Computed values

ScIr6Al5 (Immm, orthorhombic)
functional: DFT (r2SCAN)
average interband contribution to Im(ε) in the 800–2500 nm range: 30

Hf2PdH2 (I4/mmm)
functional: DFT (r2SCAN)
electric field gradient (EFG) V_zz at palladium nuclei: -5.51 ×10²¹ V/m²
asymmetry parameter η of the Pd EFG tensor: 0.00
magnitude of the Pd quadrupole coupling constant: 87.9 MHz
highest ν_NQR(Pd): 26.4 MHz
electric field gradient (EFG) V_zz at hydrogen nuclei: 0.06 ×10²¹ V/m²
asymmetry parameter η of the H EFG tensor: 0.00

In15Bi4Sb (P4/mmm, tetragonal)
functional: r2SCAN+rVV10
density of states at the Fermi energy: 0.47 per eV per atom

Ba8CaAu4 (C2/m, monoclinic)
functional: DFT (r2SCAN)
shear modulus: 6.4 GPa
Young's modulus of elasticity: 16.8 GPa
Poisson's ratio ν: 0.30
crystal density: 5.01 g cm⁻³
bulk modulus: 14.2 GPa
elastic anisotropy index Aᵁ: 0.40

CoNi5Pt2 (C2/m)
functional: DFT (r2SCAN)
mean Co Bader volume: 10.0 Å^3
mean Ni Bader volume: 10.4 Å^3
mean Pt Bader volume: 16.6 Å^3

Ca5Mn8O13 (R3m, rhombohedral)
functional: r2SCAN+U
average Bader charge of Ca: 1.51 e
average Bader charge of Mn: 1.48 e
average Bader charge of O: -1.49 e

IrPdZn6 (Pmm2, orthorhombic)
functional: DFT (r2SCAN)
mean Ir Bader volume: 20.1 Å^3
mean Pd Bader volume: 17.6 Å^3
mean Zn Bader volume: 12.1 Å^3

HfNbCu2Si4 (P4mm, tetragonal)
functional: DFT (r2SCAN)
volume: 14.5 Å^3/atom